First-principles data

formula	symmetry	system	functional	calculated electronic band gap [eV]
trigonal Ga$_7$AlTeSe$_7$	P3m1, trigonal	[1$\bar{1}$00] axis strained uniaxially by -1%	LDA	0.48
monoclinic Cd$_3$Se$_2$S	Pm, monoclinic	-	HSE06	1.70
hexagonal Ta$_6$Bi$_2$P	P$\bar{6}$2m, hexagonal	-	r2SCAN	0.00
rhombohedral RbTaCl$_6$	R$\bar{3}$m, rhombohedral	-	r2SCAN	2.84
tetragonal Sc$_2$Pd$_2$Pb	P4/mbm, tetragonal	under biaxial strain of +1.5% in the (110) plane	HSE06	0.00
triclinic C$_6$H$_8$S$_4$	P1, triclinic	4 GPa	r2SCAN+D4	2.05
hexagonal Li$_2$Ba$_2$PBi	P$\bar{6}$m2, hexagonal	-	HSE06	1.17
monoclinic MnReB$_8$	P2/m, monoclinic	-	PBEsol+DMFT	0.00
yttrium zirconate pyrochlore	-	-	PBEsol	2.77
tetragonal In$_2$PAs	P4/mmm, tetragonal	-	vdW-DF3-opt2	0.00
AsI6InLi2	#148	-	PBEsol	1.16
anti-Ruddlesden–Popper Ca$_4$Bi$_2$O	-	shear strain of +3.6% between the [001] and [100] directions	DD-r2SCANH	1.55